[PBE0-D3(BJ)//ωB97X-D3(BJ)] gas-phase ligand transfer Ti(N(CH3)2)4 + SiH2I2 -> Ti(N(CH3)2)3I + SiH2IN(CH3)2 (remark: not checked against measurements; part of the path wasn't followed, so the barrier may be higher): transition-state enthalpy at 298 K (relative to the separated reactants, singlet path) = -16.8 kJ/mol
[GGA-PBEsol] hexagonal HfB2 (#191), AlB2-type, (10-10)[-12-10] shear, other stress components relaxed: true shear stress (at 1.4% shear strain) = 3.87 GPa, true shear stress (at 3.5% shear strain) = 9.64 GPa, true shear stress (at 7% shear strain) = 19.0 GPa, true shear stress (at 10.5% shear strain) = 27.8 GPa, true shear stress (at 14% shear strain) = 35.6 GPa, true shear stress (at 17.5% shear strain) = 41.9 GPa
[detailed balance with unit sticking on optB88-vdW//rev-vdW-DF2] AlHI2/NiAl(100) (Al-terminated) (remark: the same calculation in rev-vdW-DF2 missed its lab check on binding energies): log10 of the desorption rate constant in s⁻¹ (200 °C) = -13.7, log10 of the desorption rate constant in s⁻¹ (300 °C) = -8.4, log10 of the desorption rate constant in s⁻¹ (400 °C) = -4.7
[B3LYP-D4/C-PCM] third transition state in the aqueous cleavage of the Zn-O bond of Zn(OH)(H2O)2-OIn(OH)2(H2O) (a cluster model of an oxide of In, Ga, Zn or Sn, such as IGZO or ITO) by oxalic acid, 3 further explicit waters, etchant at 1 mol/L, a path on which the metal first binds the new group; at this point: Zn-O breaks: Zn-O distance (bond to the leaving group) = 2.725 Å, magnitude of the imaginary frequency = 86 cm-1
[GGA-PBEsol] gallium impurity at the (10-11)[1-210] symmetric tilt boundary in hexagonal close-packed ruthenium, solute concentration at the boundary of 1 atom/0.66 nm² (remark: the same calculation in r2SCAN missed its lab check): segregation energy from a substitutional site in bulk Ru (negative if bound) (most stable site) = -0.60 eV
[HISS] Sn_Ga with added H near the a-HfO2/a-InGaZnO4 interface, 1.2 Å from interface 1 on the amorphous InGaZnO4 side (remark: one site in one model; one charge is only metastable; includes a wider rearrangement of the stack; an unsure charge correction; the same calculation in HSE06 missed its lab check): transition level above valence band of amorphous InGaZnO4 (+2/+1) = 5.20 eV
[rev-vdW-DF2] hydroxylated monoclinic HfO2(001), with 7.6 bridging OH per nm², band of the Mo-O stretch of O bonded to Hf and Mo (one mode per cell) at the reacting site before the step O-H* + O-MoO2Cl* → (O)2MoO2* + HCl (earlier: MoO2Cl2 binds at O-H and loses Cl as HCl), 1.1 nm² cell (remark: such values missed their lab check in r2SCAN+rVV10): harmonic wavenumber = 847 cm-1
[HISS] 3C-SiC (#216), point defect Au_Si, spin magnetic moments of 1 and 2 μB in charge states +2 and +1, respectively (remark: such values missed their lab check): relaxation energy (charge +2, from the geometry of charge +1) = 0.24 eV, Huang Rhys factor (charge +2, from the geometry of charge +1) = 4.1, effective phonon energy (charge +2, along the +2/+1 configuration coordinate) = 45 meV, relaxation energy (charge +1, from the geometry of charge +2) = 0.25 eV, Huang Rhys factor (charge +1, from the geometry of charge +2) = 4.2, effective phonon energy (charge +1, along the +2/+1 configuration coordinate) = 48 meV